| compound | space group | system | method | result |
|---|---|---|---|---|
| SbTeCl | P3m1, #156 | 2D sheet, 1L nanosheet | HSE06+D3(BJ) | computed energy band gap 2.17 eV |
| (001) V5Ru2 surface | C2/m, #12 | 13.1 Å thick film | r²SCAN | work function Φ 3.81 eV |
| (100) Sr2Ag2In surface | C2/c, #15 | 15.4 Å thick film | r2SCAN+D4 | density of states N(E) averaged over approximately E_F ± 0.2 eV 0.574 states/eV per atom |
| NaLi2Rh3S6 | R-3 | - | HSE | heat of formation -1.00 eV/atom |